TASK run on interstitial C near the interfaces of SiO2 on 4H-SiC(0001) and (000-1), 0.9 Å into the amorphous SiO2 from interface 1, the Si face, (0001), of 4H-SiC against SiO2, bonded to 1 C + 1 O + 1 Si at charge +2, bonded to 1 C + 2 Si at charge -2 (remark: one site in one model; one charge is only metastable; the defect moves or rebonds away from this site; the same calculation in HSE06 missed its lab check) finished: E_t − E_v (+2/+1), 4H-SiC = -0.16 eV, E_t − E_v (-1/-2), 4H-SiC = 2.99 eV